DFT results

Within a collision-limit estimate on ωB97M(2)//PBE0-D3(BJ), the gas-phase reaction TiCp(NH2)3 → TiCp(NH2)2 + NH2 (remark: not checked against measurements) is found to have a log₁₀ of the upper-bound high-pressure-limit rate coefficient in s⁻¹ at 200 °C of -16.1, a log₁₀ of the upper-bound high-pressure-limit rate coefficient in s⁻¹ at 300 °C of -9.9 and a log₁₀ of the upper-bound high-pressure-limit rate coefficient in s⁻¹ at 400 °C of -5.6. the gas-phase dissociative ionization e⁻ + VCl3(NMe2) → VCl2(NMe2) + Cl⁺ + 2 e⁻ was studied in PBE0-D3(BJ)//ωB97X-D3(BJ) (remark: not checked against measurements), where its thermodynamic energy threshold E_thr at 0 K equals 16.40 eV. MgZn2-type LuRe₂ (r2SCAN lattice parameters and atomic positions) was studied in HSE06, where its ⟨vF⟩ equals 5.52 ×10⁵ m/s. Sb(SiMe3)3 adsorbed on α-cristobalite SiO2(101) with 4.9 single silanols per nm² (coverage 0.61 per nm², intact) was studied in r²SCAN+rVV10, where its net charge of the adsorbed species by Bader partitioning equals 0.12 e and its vacuum level shift upon adsorption equals -0.51 eV. A Zn atom (bonded to 4 O at 1.92 to 2.08 Å) in amorphous mixed oxide of indium, gallium and zinc in the atomic proportions 1:1:4 (pristine, quenched model 4) was studied in LAK on r²SCAN geometries (remark: such values missed their lab check; a learned potential made the glass), where its ⁶⁷Zn quadrupolar coupling constant C_Q equals 21.2 MHz. the Σ9 (221)[1-10] symmetric tilt grain boundary in bcc Mo was studied in r²SCAN + Landauer transport (remark: this method missed its lab check; may not be converged), where its ASR (area-specific resistance) equals 0.892 fΩ m², its mean electron reflectivity equals 51.6 % and its Landauer–Büttiker conductance per unit area equals 0.5790 ×10¹⁵ S/m². Within HSE06 (relaxed in HSE06), an O vacancy holding one H in amorphous In-Ga-Zn oxide (In:Ga:Zn = 3:1:2) (remark: a learned potential made the glass; not checked against measurements; in r2SCAN it would probably ionise first at some sites) is found to have a σ(Em,min) over sites, metal-bound H → OH, q = +1 of 0.44 eV and a site-to-site variation (standard deviation) of the lowest single-step migration energy, H moving among metals at charge +1 of 0.45 eV. Within RPBE, a pseudomorphic Os overlayer on bare θ-TaN(0001)-Ta (remark: the same calculation in r2SCAN+rVV10 missed its lab check on wetting) is found to have a ΔEf (ML 1) per atom vs. unstrained bulk metal, negative for wetting of -0.11 eV, a per-atom energy of added monolayer 2 with the unstrained bulk metal as zero of 0.45 eV, a per-atom energy of added monolayer 3 with the unstrained bulk metal as zero of 0.15 eV, an excess surface energy of the monolayer-covered substrate over the bare substrate, bulk-metal reference of -0.24 J/m² and a per-atom atomization energy of the first adsorbed monolayer, to free atoms and the bare substrate of 7.70 eV. Within HSE06, O vacancy near the amorphous SiO₂/amorphous InGaZnO₄ interface (a-InGaZnO₄ side, 4.3 Å from interface 2, site with 4 Zn nearest neighbors) (remark: one site in one model; one charge is only metastable; the glass itself may hold the carrier; a nearby site is lower; a lower state of another sort isn't counted; includes a wider rearrangement of the stack; not converged with the cell's size; a lower structure may be missing; this method missed its lab check) is found to have an ε(+2/0) − E_VBM, a-InGaZnO₄ of 2.71 eV, an E_CBM(a-InGaZnO₄) − ε(+2/0) of -0.09 eV, an ε(+2/0) − E_VBM, a-SiO₂ of 3.88 eV and an E_CBM(a-SiO₂) − ε(+2/0) of 3.59 eV. Pca2₁ ZrO₂ with Ga on 3.12% and Ta on 3.12% of the cation sites (no applied stress, one quasirandom Zr₃₀GaTaO₆₄ supercell, single-domain homogeneous reversal by way of the T phase (P4_2/nmc)) was studied in r2SCAN (remark: the same calculation in r2SCAN+rVV10 missed its lab check; real films switch at far lower fields), where its intrinsic Ec from the steepest slope of the path (forward) equals 6.5 MV/cm and its intrinsic coercive field from max. dE/dP along the path, backward switching equals 8.3 MV/cm. Ta(NH₂)I₄(a) + H(a) → Ta(NH₂)I₃(a) + HI(a) on an ε-TaN(101̄1) slab terminated by N atoms was studied in optB88-vdW//rev-vdW-DF2 (remark: this method puts whole depositions too far uphill), where its reaction energy with each species adsorbed separately equals 1.28 eV. wurtzite GaN with Ca on 8.33% of the cation sites and Ti on 8.33% of the cation sites ((0001) film at +2% biaxial strain, one quasi-random Ga40Ca4Ti4N48 cell) was studied in r2SCAN (remark: not checked against measurements), where its cell length a equals 3.311 Å and its c lattice parameter equals 5.145 Å. Within HSE06-D3(BJ)//r²SCAN+rVV10, the reaction Si-H* + aniline → Si-NHPh* + H2 on H-terminated 4H-SiC(0001) (one H per surface Si atom) (0.98 nm² of surface per supercell) (remark: not checked against measurements; on the hexagonally stacked one of this polytype's two terraces) is found to have a ΔE_rxn (separated reactants → adsorbed products) of -0.45 eV, a reaction energy to the fully separated products, referenced to the separated reactants of -0.38 eV and a desorption energy E_des of the gas-phase product of 0.07 eV. Within r²SCAN molecular dynamics, the recoil ejection of Cl from the surface of Cl-Si(100)(2×1) with one Si-Cl bond on each dimer atom (5.107 eV primary knock-on atom Cl in the topmost position, 1 Cl–Si bond to the slab, directed along the normal toward vacuum, 1.18 nm² cell, 0 K, one simulation) is found to have a pull-back force on Cl at 10.14 fs of 2.73 eV/Å, a pull-back force on Cl at 22.52 fs of 2.41 eV/Å, a pull-back force on Cl at 38.04 fs of 1.89 eV/Å, a pull-back force on Cl at 58.66 fs of 1.01 eV/Å and a pull-back force on Cl at 82.51 fs of 0.36 eV/Å. Within r²SCAN+rVV10//rev-vdW-DF2, the reaction WOBr4* → WOBr3* + Br* on W(110) (remark: the same calculation in rev-vdW-DF2 missed its lab check; no saddle, as the path falls straight to the products; a reactant or product has no intact minimum) is found to have a barrier along the proposed path, relative to the gas-phase reactant of -6.08 eV. Within optB88-vdW//rev-vdW-DF2, the reaction 7/6 [Al(N(CH3)2)3]2(g) + TiBr4(g) → TiAl(s) + 4/3 AlBr3(g) + 7/2 HN(CH3)2(g) + 7/2 CH3NCH2(g) (remark: this method missed its lab check, putting depositions too far uphill) is found to have an electronic contribution to the reaction energy of 8.80 eV, a free energy change of the reaction at 200 °C, 1 bar of each gas of 3.34 eV, a free energy change of the reaction at 300 °C, 1 bar of each gas of 2.30 eV and a free energy change of the reaction at 400 °C, 1 bar of each gas of 1.26 eV. a free pair of neutral nickel and germanium atoms (minimum-energy electronic state among those found) was studied in scalar-relativistic r²SCAN, where its E_HOMO at R = 2 Å equals -4.63 eV. thiophene adsorbed on hydroxylated α-Al2O3(0001), with 15.3 bridging OH per nm² (adsorbed as the whole molecule, 0.73 per square nanometre) was studied in ωB97M-V//r²SCAN+rVV10 (remark: not checked against measurements), where its adsorption energy E_ads (negative = exothermic) equals -0.54 eV. Within PBE0-D3(BJ)//ωB97X-D3(BJ), the gas-phase ion-pair formation e⁻ + Nb(OEt)2 → Nb(OEt)⁺ + OEt⁻ + e⁻ (remark: not checked against measurements) is found to have a thermodynamic energy threshold E_thr at 0 K of 9.56 eV. Within LAK on r²SCAN geometries, an O atom (bonded to 3 In at 2.08 to 2.12 Å) in amorphous mixed oxide of indium, gallium and zinc in the atomic proportions 10:1:1 (pristine, quenched model 2) (remark: such values missed their lab check; a learned potential made the glass) is found to have a C_Q (e²qQ/h) of ¹⁷O of 4.63 MHz. Within r²SCAN+rVV10, initially bare CoSi2(111), ending in a Si-Co-Si trilayer, after adsorbing 16.4 F per nm² (1.10 nm² cell) (remark: a rebuilt layer, which a real surface needn't reach; r2SCAN+rVV10's magnetism here may be an artefact) is found to have an average Bader atomic charge before the modification, for lifted surface Si bonded to 3 of the added F of 0.41 e, a mean Bader charge of lifted surface Si bonded to 3 F from the added atoms, after modification of 2.55 e, a mean d(Si–Co) of intact back bonds before modification (lifted surface Si bearing 3 added F) of 2.265 Å and a mean d(Si–Co) of intact back bonds after modification (lifted surface Si bearing 3 added F) of 2.258 Å. Within r²SCAN + a Boltzmann size-effect model, rock-salt hafnium nitride ((001) surface orientation, in-plane transport direction orthogonal to [110], no grain boundaries, purely diffuse surface scattering) (remark: not checked against measurements; its bulk resistivity comes from a calculation that missed its lab check) is found to have a thin-film resistivity at 295 K and 5 nm thickness of 20.3 μΩ·cm, a thin-film resistivity at 295 K and 10 nm thickness of 17.8 μΩ·cm and a thin-film resistivity at 295 K and 20 nm thickness of 16.5 μΩ·cm. Within B2GP-PLYP-D3(BJ)//ωB97X-D3(BJ), gaseous In(NMe3) (name: (trimethylamine)indium) (remark: not checked against measurements) is found to have an IP_vert of 4.69 eV and an adiabatic ionization energy (AIE) of 4.65 eV. Within rev-vdW-DF2 on r²SCAN+rVV10 geometries, the reaction Si-C + HF → Si-F + H-C of one molecule with one Si-C bond in amorphous silicon oxycarbide with 9% C and no H (modelled as Si42C10O64) (at one 1.89 Å bond picked as typical, with the attacked Si bonded to 2 O and 2 C, and the leaving C to 4 Si at angles of 84°, 103° and 112° to the bond) (remark: the same calculation in r2SCAN+rVV10 missed its lab check on reaction energies; the glass is a bond-switching model) is found to have a net reaction energy E_rxn (reference: molecule in vacuum and empty glass matrix, negative values favorable) of -0.23 eV. hexagonal Ti (titanium) (P6₃/mmc) (under [0001] uniaxial tensile stress) was studied in RPBE (remark: the same calculation in r2SCAN missed its lab check; in r2SCAN the structure is unstable, or nearly so, even before it's strained; another distortion may set in much earlier; sensitive to the electronic smearing; earlier instabilities weren't tested), where its ideal tensile strength (first maximum of the true stress) equals 22.3 GPa. Within r²SCAN+rVV10, H₂ on the Ru(0001) surface covered by one monolayer of H occupying fcc threefold hollows (adsorbed as the whole molecule, 0.99 per square nanometre) is found to have a shortest adsorbate-surface H(ads)···Ru(surf) contact (non-bonded) of 3.38 Å and a largest Δr(H–H) upon adsorption of 0.002 Å. the splitting of adsorbed CN into adsorbed carbon and nitrogen atoms on the (111) surface of rhodium already carrying 6.0 nitrogen atoms per square nanometer (slab area 1.01 × 10⁻¹⁴ cm² per cell) was studied in RPBE//rev-vdW-DF2 (remark: the layer has a lower arrangement that the search missed), where its energy barrier for the surface reaction from the adsorbed initial state equals 2.40 eV and its TS energy shift, covered minus clean surface, gas-referenced equals 1.34 eV. Within rev-vdW-DF2, platinum adatom on a free-standing trigonal-prismatic (2H) MoTe₂ monolayer (remark: the same atoms are lower as another defect; not checked against measurements) is found to have a zero-charge defect formation energy, bulk fcc platinum reservoir of 2.36 eV. the gas-phase oxygen transfer RhCl(CO) + N2O → RhOCl(CO) + N2 was studied in r²SCAN-D4//ωB97X-D3(BJ) (remark: the same calculation in ωB97M-V missed its lab check on transition metals' reaction enthalpies), where its ΔH of reaction at 298 K equals -142.3 kJ/mol. Within DLPNO-CCSD(T)/CBS//B3LYP-D4 plus ωB97M-V/SMD solvation, the cleavage of the Ge–H bond in the Ge(SiH₃)F₂–H cluster model of SiGe by OH⁻ in aqueous solution (with 3 extra explicit water molecules and 1 M etchant, via an associative route) (remark: this method missed its lab check; no saddle was found, so a constrained structure stands in for it) is found to have a first transition-state free energy with respect to infinitely separated reactants (germanium–oxygen bond formation and hydrogen transfer, 25 °C) of 35.5 kJ/mol and a free energy of the second transition state (Ge–H bond breaking) relative to the isolated reactants at 25 °C of 90.0 kJ/mol. Si-doped layered hexagonal Al₀.₇₅Sc₀.₂₅N with charge-compensating cation vacancies (Si on 6.25%, vacancies on 2.08% of cation sites), layers held flat (fully relaxed, single Al₃₂Sc₁₂Si₃N₄₈ SQS) was studied in r²SCAN+rVV10 (remark: not checked against measurements), where its cell length a equals 3.380 Å and its c lattice parameter equals 4.256 Å. Within r2SCAN, a Zn atom (bonded to 4 O; 1.78 Å from the defect) at an O vacancy (charge +2; the missing O was bonded to 2 In and 2 Zn; nearest metals Zn at 1.8 Å, In at 2.3 Å, Zn at 2.9 Å, In at 2.9 Å and Zn at 3.2 Å) in amorphous In-Ga-Zn oxide (In:Ga:Zn = 2:1:2) (remark: such values missed their lab check; a learned potential made the glass) is found to have a ⁶⁷Zn quadrupolar coupling constant C_Q of 29.8 MHz and an asymmetry ηQ of the quadrupole coupling tensor of 0.47.